Compound & Space group & Theory & Hole mass (harmonic mean over directions) [m_e] & Shear modulus (Hill average) [GPa] & Young's modulus (Hill average) [GPa] & Elastic constant C11 [GPa] & Elastic constant C12 [GPa] \\
\hline
ScPbIO$_{6}$ & P312, No. 149 & DFT (PBEsol) & 0.636 & 37.28 & 98.61 & 188.0 & 107.0 \\